{"compound": "KCu2S2", "space_group": "I4/mmm, tetragonal", "system": "ion: Cu, by: vacancy, directions: 1", "method": "a learned potential (on structures that it relaxed and DFT didn't)", "Cu vacancy migration barrier from a machine-learned potential [eV]": 0.28}